1. NbSc6O12 in R-3, rhombohedral, neutral Vac_Sc defect, supercell size: 38 atoms, reference: pure elements: MACE-MPA-0 (machine-learned potential) ΔE_f 12.14 eV
2. BiLa6Sb3Te2 in P-1, triclinic, neutral Vac_Te defect, supercell size: 36 atoms, reference: pure elements: r2SCAN ΔE_f 4.66 eV